Computed values

r2SCAN predicts that an added In atom in CoSi$_{2}$ (Fm$\bar{3}$m) (on a Si site, having kicked out the Si atom) has a distance from the In defect atom to the nearest Si site of the perfect lattice of 0.04 Å.